First-principles data

A neutral O vacancy (next to 4 Mg) in MgZnO2 (P3m1) (32-atom cell, from the pure elements) was studied in SevenNet-0+D3(BJ) (machine-learned potential), where its E_f equals 6.74 eV. Within GGA-PBE, a neutral N interstitial in beta-Ge3N4 (P63/m) (28-atom cell, Ge-rich) (remark: doubtful: it includes the strain energy of another functional's geometry) is found to have an E_f of 4.52 eV. Within GGA-PBEsol, a neutral Si interstitial in orthorhombic PtSi (Pnma) (32-atom cell, Si-rich) is found to have an E_f of 4.83 eV. Neutral antisite W on the Mo sublattice (WMo) (site 2 of 2) in ordered W0.5Mo0.5S1.5Te0.5 (Imm2, #44) (24-site supercell, all Δμ = 0 relative to the elemental phases) was studied in PBE+D3(BJ), where its E_f equals 0.16 eV. Within MACE-MPA-0 (machine-learned potential), a neutral vacant O site (VO) (5-fold site) in K3TaO8 (I-42m, #121) (24-site supercell, all Δμ = 0 relative to the elemental phases) is found to have an E_f of 0.06 eV. Within optB88-vdW, neutral interstitial Ca (Ca_i) in Ca2Mg4AsN3 (Cm, #8) (50-site supercell, all Δμ = 0 relative to the elemental phases) (remark: doubtful: it includes the strain energy of another functional's geometry) is found to have an E_f of 2.25 eV. A neutral vacant Mg site (VMg) (site 2 of 2) in ordered Mg0.6Zn0.4S (I4/mmm, #139) (50-site supercell, all Δμ = 0 relative to the elemental phases) was studied in GGA-PBE (remark: doubtful: it includes the strain energy of another functional's geometry), where its E_f equals 4.66 eV. Within PBE+D3(BJ), a neutral vacant S site (VS) (site 4 of 4) in ordered In0.25Ga0.75S (P3m1, #156) (32-site supercell, all Δμ = 0 relative to the elemental phases) is found to have an E_f of 1.90 eV. A neutral vacant Se site (VSe) in NbWS2Se2 (P-6m2, #187) (24-site supercell, all Δμ = 0 relative to the elemental phases) was studied in SevenNet-0 (machine-learned potential) (remark: doubtful: it includes the strain energy of another functional's geometry), where its E_f equals 1.43 eV. Within PET-OMat-S (machine-learned potential), neutral antisite Al on the Ni sublattice (AlNi) (8-fold site) in Ru2CoNi3Al6 (Cmmm, #65) (36-site supercell, all Δμ = 0 relative to the elemental phases) is found to have an E_f of 1.53 eV. Neutral antisite Sn on the Ge sublattice (SnGe) (site 1 of 3) in ordered Sn0.4Ge0.6Se0.6Te0.4 (Cm, #8) (30-site supercell, all Δμ = 0 relative to the elemental phases) was studied in vdW-DF-cx (remark: doubtful: it includes the strain energy of another functional's geometry), where its E_f equals -0.19 eV. Within PET-OMat-S (machine-learned potential), a neutral vacant Pd site (VPd) in Co2Pd (Immm, #71) (Co-rich case, periodic cell with 27 atoms) is found to have an E_f of 1.95 eV. Within r²SCAN, neutral interstitial Ge (Ge_i) in ordered Si0.5Ge0.375Sn0.125 (P3m1, #156) (32-site supercell, all Δμ = 0 relative to the elemental phases) (remark: doubtful: it includes the strain energy of another functional's geometry) is found to have an E_f of 2.89 eV. Within SevenNet-0 (machine-learned potential), a neutral vacant In site (VIn) (next to 2 As and 2 P) in ordered In0.5Ga0.5P0.75As0.25 (Pmm2, #25) (32-site supercell, all Δμ = 0 relative to the elemental phases) is found to have an E_f of 2.05 eV. Within GGA-PBE, a neutral vacant Ge site (VGe) (site 2 of 7) in PbGe7 (P3m1, #156) (Pb-rich case, periodic cell with 32 atoms) (remark: doubtful: it includes the strain energy of another functional's geometry) is found to have an E_f of 1.31 eV. Within GGA-PBEsol, a neutral O interstitial in Ag3O4 (P21/c) (28-atom cell, Ag-rich) is found to have an E_f of 1.14 eV. A neutral vacant W site (VW) in ordered W0.5Mo0.5N (Pmm2, #25) (32-site supercell, all Δμ = 0 relative to the elemental phases) was studied in r²SCAN (remark: doubtful: it includes the strain energy of another functional's geometry), where its E_f equals -2.24 eV. Within revTPSS, a neutral vacant Al site (VAl) in C15 CaAl2 (Fd-3m, #227) (Al-rich case, periodic cell with 24 atoms) (remark: doubtful: it includes the strain energy of another functional's geometry) is found to have an E_f of 1.56 eV. Within MACE-MPA-0 (machine-learned potential), neutral interstitial Bi (Bi_i) in LuBi2O4Cl (P4/mmm, #123) (32-site supercell, all Δμ = 0 relative to the elemental phases) is found to have an E_f of 4.15 eV. Neutral antisite As on the P sublattice (AsP) in CuPt-ordered GaP0.5As0.5 (28-site supercell, all Δμ = 0 relative to the elemental phases) was studied in GGA-PBE, where its E_f equals 0.13 eV. Within MACE-MPA-0+D3(BJ) (machine-learned potential), a neutral vacant S site (VS) (site 1 of 3) in ordered WS1.5Se0.5 (Pmm2, #25) (24-site supercell, all Δμ = 0 relative to the elemental phases) is found to have an E_f of 3.22 eV. Within DFT-LDA, a neutral vacant Sn site (VSn) in SnZnSe2 (R3m, #160) (28-site supercell, all Δμ = 0 relative to the elemental phases) (remark: doubtful: it includes the strain energy of another functional's geometry) is found to have an E_f of 1.69 eV. Within r²SCAN, a neutral H interstitial (H_i) in LaYGeO5 (Pc, #7) (32-site supercell, all Δμ = 0 relative to the elemental phases) is found to have an E_f of 2.12 eV. A neutral vacant W site (VW) (next to 3 S and 3 Te) in ordered WS1.5Te0.5 (P3m1, #156) (24-site supercell, all Δμ = 0 relative to the elemental phases) was studied in r2SCAN+rVV10 (remark: doubtful: it includes the strain energy of another functional's geometry), where its E_f equals 3.30 eV.